Formula  Space group  Case  Functional  Remark  Result  expt.
Ba3GaN3  P6_3/m  -  r2SCAN+rVV10  -  rigidity modulus 25 GPa; Young modulus 64 GPa  -
Pr2TeSe2  I-42d  -  r2SCAN+rVV10  -  ρ 6.56 g/cc  -
NdMo6As2Te6  R-3  -  DFT (r2SCAN)  -  rigidity modulus 35 GPa; Young modulus 89 GPa  -
PbGd4Se3  I4/mmm  -  r2SCAN+rVV10  -  rigidity modulus 43 GPa; Young modulus 109 GPa  -
Ca4MgO5  R-3m  -  hybrid DFT (HSE06)  -  calculated E_gap 5.46 eV  -
BeGaB3O7  P2_1/m  -  hybrid DFT (HSE06)  -  total magnetic moment per atom 0.00 Bohr magnetons per atom  -
cubic YHO  F-43m  -  an estimate of Ce³⁺'s light (r2SCAN+U ΔSCF and a learned potential's force constants, scaled to measurement)  -  estimated Ce³⁺ 5d→4f emission energy 2.20 eV  -
Ti2MoFe  Fm-3m  -  DFT (r2SCAN)  -  rigidity modulus 44 GPa; Young modulus 119 GPa  -
Cs2RbBi2Ta3O12  P2_1/m  -  r2SCAN+rVV10  -  average volume per atom 19.2 A^3/atom  -
Ba5Ru2O9I2  P63mc  -  r2SCAN+rVV10  -  bulk modulus B 37 GPa  -
YWO4  Cmmm  -  hybrid DFT (HSE06)  -  enthalpy of formation -2.70 eV per atom  -
(NH4)7Cu(NH3)(IO4)8  P1  -  HSE06+D3  -  average volume per atom 11.4 A^3/atom  -
Ru2VIn  Fm-3m  -  r2SCAN+rVV10  -  enthalpy of formation -0.23 eV per atom  -
DyAl3C3  P-6m2  -  r2SCAN+rVV10  -  ρ 5.36 g/cc  -
Ba4Fe6O12Se  I-43m  -  r2SCAN+U+rVV10  -  bulk modulus B 68 GPa  -
Pd8CuAg5Hg2  C2/m  -  DFT (r2SCAN)  -  rigidity modulus 38 GPa; Young modulus 103 GPa  -
Sr2Bi3FeO12  C2/m  -  DFT (r2SCAN)  -  rigidity modulus 39 GPa; Young modulus 101 GPa  -
LaPd3Si2  Imma  -  DFT (r2SCAN)  -  ρ 8.17 g/cc; cohesive energy (E_coh) 5.09 eV per atom; density of states at the Fermi level 0.483 per eV per atom  -
Sc39N34  P-3m1  He_{i}  DFT (r2SCAN)  -  E_bind (single He interstitial) -1.96 eV; ΔV on adding one He atom 4.4 Å3; Δμ_tot of the cell upon incorporation of a single He atom 0.00 μB  -
ScHf6N9  P-31m  -  DFT (r2SCAN)  -  bulk modulus B 171 GPa  -
TiO  Pm-3m  -  DFT (r2SCAN)  -  ρ 4.76 g/cc; decomposition energy (negative if stable) 144 meV/atom; cohesive energy (E_coh) 6.42 eV per atom; density of states at the Fermi level 0.57 per eV per atom  TiO (phase not stated): density = 4.93 g/cm³, cohesive energy = 1238.8 kJ/mol (standard enthalpy of atomisation at 298 K)
SbAsO4  P2_1/c  -  hybrid DFT (HSE06)  -  calculated E_gap 4.34 eV  -
BeMoO4  I-4  -  G0W0 with the Bethe-Salpeter equation (from r2SCAN)  estimated for the indirect exciton, with the direct one at 4.48 eV  calculated optical band gap (G0W0-BSE) 4.30 eV  -
Sr2CoBON  P4/nmm  -  r2SCAN+rVV10  the magnetic order is undecided  maximum magnetic moment on an individual atom 1.40 μB; μ_0M_s 0.13 T; Fermi-level spin polarization magnitude 100 %; energy of the lowest non-ferromagnetic order relative to the ferromagnetic state -0.1 meV per magnetic atom  -